PET-OMAD-S (machine-learned potential) predicts that In3GaP2As2 in #25 (remark: without LO-TO splitting) has an ω_max(Γ) of 325 1/cm.

rev-vdW-DF2 predicts that ScGe2SbTe5 in #156 has a calculated band-gap energy of 0.4 eV.

DFT (PBE) predicts that VSi in #225 has a volume per atom of 15 Å³ per atom.

WC predicts that Y2InP3 in #187 has a calculated band-gap energy of 0.0 eV.

PW91 predicts that FeCo2Pd in #99 (+2.4% biaxial strain in the (110) plane) has a DOS within ~0.2 eV of E_F of 0.852 states/eV per atom, a mean carrier speed at the Fermi energy of 3.398 10⁵ m/s, a spin polarisation near the Fermi level of -63.29 % and a highest spin moment of any atom of 2.857 μ_B.

DFT (PBEsol) predicts that MgAgAs-type ScAuSn has a bulk elastic modulus of 103 GPa.

DFT (PBE) predicts that GeSiO4 in F-43m (on the lattice of ZrSiO4) (remark: doubtful) has a static dielectric constant κ of 6.

PBE+D3(BJ) predicts that W3MoSe6Te2 in #156 (-1.5% biaxial strain in the (0001) plane) has a volume per atom of 20 Å³ per atom.

rev-vdW-DF2 predicts that Ti2CO2 in #139 has a calculated band-gap energy of 0.0 eV.

PBE+D3(BJ) predicts that hafnium ditelluride (HfTe2) in #164 has a bulk elastic modulus of 33 GPa.

HSE06@PBE gives Sn3GeO8 in #12 (+1% biaxial strain in the (001) plane) a calculated direct gap E_g,dir of 2.574 eV.

SevenNet-0 (machine-learned potential) predicts that BaNbMnBi2 in #119 has an E_f of -0.1 eV per atom.

DFT (PBE) gives NiCoPtAl3 in #99 a length of lattice vector a of 2.873 Å, a c lattice constant of 9.351 Å, a density ρ of 8.469 g/cm³ and a ⟨d_NN⟩ of 2.527 Å.

DFT (PBEsol) predicts that CoFe in Cmmm (+3% uniaxial strain along [100]) has a longest Fe bond length in the first coordination shell of 2.444 Å and an average strain perpendicular to the loading direction of -1.122 %.

LDA (VWN)+SOC predicts that 1T-TiSe2 in P-3m1 has a DOS within ~0.2 eV of E_F of 0.330 states/eV per atom and a mean carrier speed at the Fermi energy of 4.140 10⁵ m/s.

MACE-MPA-0 (machine-learned potential) predicts that Ca3In3CdPb in R-3m has an E_f of -0.2 eV per atom.